Relaxed structures from a DFT study of F on O's site next to Si on Hf's site in HfO2 (Pca21); at a 3-fold site of O

They can include metastable forms, forms that only their symmetry keeps from distorting, and reference structures, such as a clean host or a free molecule. Many lattices were held, and may come from another functional. Learned potentials proposed many of the starting structures, and made any amorphous part.

A supercell with the defect (1 F, 31 Hf, 63 O and 1 Si atoms, charge +1), relaxed in r2SCAN:
96
Lattice="10.4922 0 0 0 5.0301 10.1176 5.2461 -10.0602 0" pbc="T T T"
Hf 8.027 -6.21 0.014
Hf 10.7 -3.942 0.037
Si 7.252 -1.831 0.79
O 6.688 -0.334 1.157
O 6.65 -5.165 1.27
O 11.892 -5.245 1.264
O 9.303 -4.873 1.318
O 4.039 -4.8 1.262
O 1.408 -0.194 1.267
O 4.018 0.206 1.279
O 9.331 0.282 1.374
O 6.075 -2.699 1.672
O 8.518 -2.211 1.747
O 11.213 -7.993 1.824
O 5.98 -7.855 1.818
O 8.584 -7.199 1.822
O 13.796 -7.154 1.847
O 11.169 -2.847 1.784
O 3.346 -2.183 1.827
Hf 5.065 -6.21 2.522
Hf 12.92 -3.856 2.535
Hf 10.326 -1.122 2.522
Hf 2.416 1.185 2.534
Hf 7.76 1.153 2.506
Hf 10.357 -6.288 2.557
Hf 7.771 -4.015 2.637
Hf 4.952 -1.101 2.609
O 6.474 -5.239 3.792
O 11.712 -5.223 3.783
O 9.108 -4.918 3.838
O 3.844 -4.822 3.767
O 1.184 -0.183 3.801
O 6.462 -0.199 3.753
O 3.805 0.189 3.824
O 9.066 0.168 3.844
O 15.045 -7.188 4.332
O 7.147 -2.875 4.294
O 12.404 -2.853 4.322
O 4.524 -2.168 4.348
O 9.743 -2.221 4.276
O 7.184 2.153 4.343
O 9.804 -7.231 4.372
O 1.922 2.153 4.367
Hf 13.283 -6.196 5.037
Hf 8.046 -6.253 5.119
Hf 5.407 -3.86 5.054
Hf 10.682 -3.853 5.08
Hf 2.765 -1.189 5.123
Hf 8.034 -1.198 5.065
Hf 5.45 1.157 5.088
Hf 10.649 1.193 5.088
O 6.632 -5.214 6.32
O 11.906 -5.235 6.298
O 9.272 -4.826 6.34
O 14.503 -4.838 6.262
O 6.674 -0.186 6.322
O 11.883 -0.171 6.333
O 4.039 0.183 6.334
O 9.264 0.201 6.357
O 5.954 -2.854 6.842
O 11.22 -2.817 6.824
O 3.326 -2.166 6.915
O 8.58 -2.174 6.863
O 0.703 2.192 6.89
O 5.973 2.158 6.918
O 3.324 2.864 6.898
O 8.594 2.876 6.873
Hf 10.34 -6.176 7.592
Hf 15.549 -6.108 7.556
Hf 7.696 -3.861 7.601
Hf 5.076 -1.189 7.595
Hf 10.324 -1.182 7.583
Hf 2.428 1.187 7.595
Hf 7.738 1.196 7.577
Hf 12.961 -3.921 7.661
O 11.567 -5.058 8.745
O 14.494 -4.716 8.764
O 6.484 -0.113 8.844
O 3.836 0.202 8.843
O 6.495 -5.276 8.863
O 9.04 -4.841 8.875
O 11.716 -0.219 8.857
O 9.082 0.242 8.905
F 9.882 2.805 9.333
O 12.422 -2.853 9.438
O 7.148 -2.842 9.38
O 9.776 -2.152 9.392
O 1.923 2.126 9.439
O 4.553 2.863 9.408
O 4.585 -2.101 9.459
O 7.19 2.34 9.539
Hf 5.373 -3.905 10.104
Hf 10.641 -3.848 10.078
Hf 13.299 -1.188 10.112
Hf 5.336 1.116 10.056
Hf 2.785 3.85 10.114

A supercell with the defect (1 F, 31 Hf, 63 O and 1 Si atoms, charge +1), relaxed in HSE06:
96
Lattice="10.4922 0 0 0 5.0301 10.1176 5.2461 -10.0602 0" pbc="T T T"
Hf 8.026 -6.213 0.023
Hf 13.3 -6.221 0.001
Hf 10.702 -3.944 0.048
Hf 2.783 -1.182 0.002
Si 7.245 -1.831 0.795
O 6.695 -0.332 1.16
O 6.662 -5.155 1.271
O 11.903 -5.232 1.267
O 9.314 -4.884 1.325
O 4.05 -4.812 1.264
O 1.414 -0.184 1.27
O 4.025 0.198 1.281
O 9.342 0.284 1.386
O 6.068 -2.693 1.67
O 8.513 -2.22 1.741
O 11.224 -7.983 1.812
O 5.99 -7.841 1.804
O 8.594 -7.211 1.809
O 13.804 -7.164 1.836
O 11.172 -2.837 1.776
O 3.348 -2.19 1.818
Hf 5.064 -6.215 2.528
Hf 12.92 -3.85 2.544
Hf 10.325 -1.121 2.53
Hf 2.413 1.19 2.539
Hf 7.761 1.155 2.513
Hf 10.357 -6.293 2.565
Hf 7.771 -4.013 2.645
Hf 4.945 -1.102 2.617
O 6.461 -5.225 3.792
O 11.699 -5.213 3.787
O 9.094 -4.93 3.842
O 3.83 -4.833 3.769
O 1.168 -0.169 3.803
O 6.445 -0.186 3.757
O 3.788 0.174 3.824
O 9.051 0.156 3.85
O 12.423 -7.896 4.331
O 15.037 -7.199 4.32
O 7.14 -2.867 4.286
O 12.395 -2.842 4.313
O 4.513 -2.179 4.339
O 9.735 -2.232 4.266
O 9.796 -7.243 4.36
O 1.914 2.165 4.354
Hf 13.283 -6.198 5.044
Hf 8.046 -6.259 5.127
Hf 5.408 -3.855 5.059
Hf 10.683 -3.849 5.088
Hf 2.766 -1.194 5.133
Hf 8.034 -1.205 5.071
Hf 5.454 1.163 5.097
Hf 10.65 1.199 5.096
O 6.644 -5.203 6.324
O 11.92 -5.222 6.302
O 9.284 -4.837 6.344
O 14.518 -4.849 6.261
O 6.691 -0.172 6.323
O 11.897 -0.159 6.336
O 4.055 0.171 6.336
O 9.277 0.194 6.364
O 5.964 -2.842 6.829
O 11.228 -2.804 6.812
O 3.335 -2.175 6.906
O 8.591 -2.183 6.853
O 0.718 2.205 6.874
O 5.986 2.17 6.909
O 3.337 2.851 6.885
O 8.606 2.866 6.864
Hf 10.341 -6.176 7.6
Hf 15.554 -6.105 7.557
Hf 7.698 -3.856 7.608
Hf 5.077 -1.193 7.602
Hf 10.327 -1.184 7.589
Hf 2.429 1.192 7.604
Hf 7.743 1.196 7.581
Hf 12.963 -3.915 7.671
O 11.555 -5.04 8.741
O 14.494 -4.718 8.76
O 6.471 -0.101 8.843
O 3.829 0.195 8.848
O 6.488 -5.265 8.867
O 9.029 -4.85 8.877
O 11.706 -0.209 8.861
O 9.071 0.231 8.912
F 9.88 2.786 9.313
O 7.14 -2.829 9.366
O 12.413 -2.842 9.426
O 9.769 -2.161 9.381
O 4.575 -2.109 9.448
O 1.917 2.134 9.43
O 4.545 2.856 9.398
O 7.177 2.349 9.541
Hf 5.37 -3.902 10.109
Hf 10.637 -3.843 10.083
Hf 5.333 1.118 10.061

A supercell with the defect (1 F, 31 Hf, 63 O and 1 Si atoms, charge +1), relaxed in PBEsol:
96
Lattice="10.4922 0 0 0 5.0301 10.1176 5.2461 -10.0602 0" pbc="T T T"
Hf 8.027 -6.208 0.011
Hf 10.702 -3.944 0.034
Si 7.249 -1.83 0.785
O 6.678 -0.325 1.167
O 6.645 -5.167 1.273
O 11.889 -5.247 1.269
O 9.302 -4.872 1.32
O 4.036 -4.799 1.266
O 1.406 -0.196 1.271
O 4.012 0.212 1.282
O 9.329 0.282 1.376
O 6.068 -2.705 1.673
O 11.212 -7.994 1.824
O 5.978 -7.857 1.816
O 8.582 -7.195 1.821
O 13.795 -7.153 1.846
O 11.171 -2.847 1.782
O 3.346 -2.179 1.827
O 8.522 -2.212 1.752
Hf 5.063 -6.209 2.519
Hf 12.918 -3.855 2.532
Hf 10.327 -1.12 2.523
Hf 2.415 1.185 2.531
Hf 7.759 1.154 2.506
Hf 10.355 -6.287 2.555
Hf 7.77 -4.017 2.635
Hf 4.95 -1.096 2.606
O 6.474 -5.241 3.797
O 11.713 -5.223 3.788
O 9.111 -4.916 3.843
O 3.845 -4.82 3.77
O 1.187 -0.184 3.806
O 6.465 -0.201 3.761
O 3.807 0.193 3.829
O 9.068 0.17 3.848
O 15.044 -7.185 4.329
O 7.147 -2.877 4.292
O 12.404 -2.854 4.32
O 4.522 -2.165 4.346
O 9.744 -2.217 4.276
O 7.184 2.151 4.341
O 9.803 -7.228 4.37
O 1.922 2.151 4.365
Hf 13.285 -6.194 5.034
Hf 8.047 -6.253 5.117
Hf 5.408 -3.86 5.051
Hf 10.683 -3.853 5.078
Hf 2.766 -1.188 5.12
Hf 8.034 -1.198 5.062
Hf 5.451 1.157 5.086
Hf 10.65 1.194 5.085
O 6.63 -5.214 6.323
O 11.904 -5.236 6.304
O 9.27 -4.824 6.344
O 14.499 -4.834 6.265
O 6.672 -0.188 6.327
O 11.88 -0.173 6.336
O 4.036 0.186 6.339
O 9.262 0.202 6.359
O 5.954 -2.856 6.839
O 11.22 -2.82 6.824
O 3.325 -2.165 6.914
O 8.579 -2.173 6.862
O 0.704 2.192 6.886
O 5.972 2.157 6.915
O 3.324 2.866 6.897
O 8.595 2.877 6.869
Hf 10.34 -6.174 7.59
Hf 15.549 -6.104 7.552
Hf 7.694 -3.862 7.598
Hf 5.074 -1.189 7.593
Hf 10.322 -1.181 7.58
Hf 2.426 1.186 7.591
Hf 7.738 1.193 7.573
Hf 12.96 -3.921 7.659
O 11.573 -5.064 8.753
O 14.497 -4.715 8.765
O 6.486 -0.118 8.847
O 3.836 0.202 8.845
O 6.497 -5.277 8.867
O 9.043 -4.84 8.878
O 11.718 -0.222 8.86
O 9.083 0.24 8.906
F 9.88 2.802 9.325
O 12.419 -2.854 9.436
O 7.148 -2.845 9.379
O 9.775 -2.149 9.389
O 1.925 2.123 9.437
O 4.555 2.866 9.409
O 4.585 -2.1 9.458
O 7.188 2.325 9.53
Hf 5.377 -3.906 10.102
Hf 10.639 -3.846 10.076
Hf 13.3 -1.187 10.109
Hf 5.336 1.112 10.054
Hf 2.788 3.849 10.112

A supercell with the defect (1 F, 31 Hf, 63 O and 1 Si atoms, charge +1), relaxed in RPBE:
96
Lattice="10.4922 0 0 0 5.0301 10.1176 5.2461 -10.0602 0" pbc="T T T"
Hf 8.028 -6.209 0.002
Hf 10.699 -3.94 0.024
Si 7.255 -1.832 0.781
O 6.673 -0.335 1.156
O 11.876 -5.262 1.259
O 6.632 -5.181 1.265
O 9.29 -4.86 1.306
O 4.025 -4.782 1.256
O 1.397 -0.21 1.261
O 4.005 0.222 1.273
O 9.306 0.273 1.348
O 6.075 -2.714 1.679
O 11.195 -8.013 1.844
O 5.958 -7.881 1.843
O 8.563 -7.177 1.844
O 11.161 -2.863 1.8
O 3.338 -2.167 1.844
O 8.522 -2.204 1.757
O 13.78 -7.136 1.867
Hf 10.357 -6.285 2.546
Hf 5.066 -6.207 2.512
Hf 12.919 -3.859 2.524
Hf 10.328 -1.12 2.509
Hf 2.418 1.181 2.527
Hf 7.762 1.152 2.496
Hf 7.771 -4.019 2.624
Hf 4.959 -1.094 2.596
O 6.486 -0.217 3.749
O 6.491 -5.259 3.789
O 11.729 -5.238 3.778
O 9.129 -4.899 3.832
O 3.864 -4.804 3.762
O 1.207 -0.203 3.797
O 3.828 0.211 3.82
O 9.088 0.185 3.833
O 7.16 -2.891 4.306
O 12.421 -2.872 4.339
O 9.759 -2.201 4.292
O 9.82 -7.21 4.391
O 15.062 -7.167 4.351
O 4.542 -2.148 4.361
O 1.939 2.132 4.391
O 7.201 2.132 4.363
Hf 13.285 -6.195 5.026
Hf 5.408 -3.864 5.047
Hf 8.05 -6.248 5.11
Hf 10.684 -3.855 5.072
Hf 2.768 -1.186 5.111
Hf 8.036 -1.194 5.053
Hf 5.45 1.153 5.077
Hf 10.651 1.19 5.077
O 11.889 -5.254 6.295
O 6.615 -5.23 6.314
O 9.257 -4.81 6.335
O 14.483 -4.819 6.262
O 6.653 -0.207 6.318
O 11.865 -0.189 6.326
O 4.019 0.2 6.329
O 9.247 0.211 6.344
O 11.205 -2.841 6.848
O 5.939 -2.873 6.86
O 3.309 -2.151 6.932
O 8.562 -2.158 6.881
O 5.951 2.137 6.935
O 0.678 2.17 6.915
O 3.305 2.885 6.919
O 8.576 2.893 6.885
Hf 10.343 -6.173 7.585
Hf 15.54 -6.108 7.552
Hf 7.692 -3.867 7.592
Hf 5.073 -1.187 7.585
Hf 10.32 -1.18 7.575
Hf 2.425 1.184 7.581
Hf 7.736 1.193 7.564
Hf 12.96 -3.929 7.654
O 11.6 -5.094 8.76
O 14.491 -4.719 8.769
O 6.502 -0.132 8.84
O 3.846 0.212 8.833
O 6.505 -5.29 8.856
O 9.058 -4.828 8.869
O 11.729 -0.233 8.851
O 9.095 0.256 8.893
O 7.163 -2.863 9.401
O 9.792 -2.135 9.412
F 9.871 2.84 9.378
O 4.569 2.878 9.427
O 12.438 -2.873 9.459
O 4.603 -2.086 9.479
O 1.935 2.112 9.454
O 7.208 2.327 9.529
Hf 5.343 1.112 10.044
Hf 5.372 -3.909 10.098
Hf 10.647 -3.854 10.068
Hf 13.299 -1.184 10.102
Hf 2.791 3.85 10.105
